| compound | case | functional | remark | result |
|---|---|---|---|---|
| N_O with added F near the a-SiO2/a-InGaZnO4 interface | 6.5 Å into the amorphous InGaZnO4 from interface 1 | HSE06 | one site in one model; its depth differs with its charge | net spin moment (charge state -2) 0.00 μB |
| O interstitial near SiO2 on polar-face 4H-SiC | 0.3 Å into the 4H-SiC from interface 1, the Si face, (0001), of 4H-SiC against SiO2, bonded to 1 C + 1 Si at charge 0, bonded to 4 Si at charge -2 | HSE06 | one site in one model; its depth differs with its charge | net spin moment (charge state -2) 0.00 μB; length of the O atom's shortest bond, to Si (charge state -2) 1.766 Å; intrinsic atomic orbital (IAO) charge of the O atom (charge state -2) -0.91 e |